{"compound": "KF3", "space_group": "R-3m", "method": "r2SCAN+rVV10", "formation energy [eV per atom]": -1.61}
{"compound": "CsSnF3", "space_group": "Pmmn", "method": "rev-vdW-DF2", "formation energy [eV per atom]": -2.61}